{"formula": "BaCdH2O2F2", "sg": "Pm, monoclinic", "xc": "SevenNet-0 (machine-learned potential)", "formation energy per atom [eV atom⁻¹]": -2.04}